First-principles data

At the ωB97M-V/SMD//B3LYP-D4 level, the intermediate (INT) along the aqueous-phase pathway for In–Sb bond breaking by the OH⁻ anion in the InCl₂(H₂O)-SbH₂ cluster model of InSb (3 further explicit waters, etchant at 1 mol/L, hydrolysis; at this point: with the bond broken and no new group other than water on the metal) shows a Wiberg bond order between the central In and the leaving Sb of 0.03.